Calculated properties

With HSE06 ΔSCF on r2SCAN+rVV10 geometries, we obtain for a Sn atom (bonded to 4 N, and to 2 O of the surface) of intact adsorbed Sn(NMe2)4 on bare a-InGaZnO$_{4}$ surface (θ = 0.86 nm⁻²) (remark: not checked against measurements; one small patch, and a learned potential made the glass) a core-level Sn 3d5/2 binding-energy shift (relative to Sn bonded to 4 N in gaseous Sn(NMe2)4) of 1.09 eV.